r²SCAN gives AuNi<sub>4</sub>La (space group F-43m, No. 216) a net magnetization of 0.25 μB/atom.